- PbSrTi<sub>2</sub>O<sub>6</sub> [P4/mmm, #123], shear strain of +4.5% between the [110] and [001] directions: DFT (PBE) calculated lowest direct bandgap 1.996 eV